crystal  space group  functional  mean atomic volume [Å³/atom]
monoclinic SrFe2O5  C2/c  r²SCAN+U  12.4